HISS predicts that a regular Si-Si bond with added N near the interface of SiO2 on Si0.5Ge0.5(001) strained to Si (1.6 Å into the Si0.5Ge0.5 from interface 1) (remark: one site in one model; a metastable level in HSE06; its rebonding leaves an atom further out short of a bond; the same calculation in HSE06 missed its lab check) has a transition level above valence band of Si0.5Ge0.5 (0/-1) of 0.43 eV.